Computed values

Within r2SCAN meta-GGA, neutral interstitial sulfur in Cd2HgZnS4 (I-4) (simulation box of 32 atoms) is found to have a displacement d_max of the most displaced host atom of 0.912 angstrom.

Within DFT (PBEsol), a neutral Te vacancy (site 5 of 7) in Cd2Hg2Zn3Te7 (Cm) (42-atom cell) is found to have a computed widest gap in the density of states around E_F of 0.444 eV and a computed ε(lowest unoccupied) − ε(highest occupied) of 0.444 eV.